{"compound": "TaMo2B2", "space_group": "P4/mbm", "method": "the bands' velocities (r2SCAN, with PBEsol's spin-orbit correction)", "plasma energy in r2SCAN [eV]": 4.60}